Computed values

- orthorhombic NiPd3Cu2 in Cmmm: PBEsol density ρ 10.85 g/cm^3, energy above the convex hull of competing phases 36 meV atom⁻¹, D(EF) 0.87 per eV per atom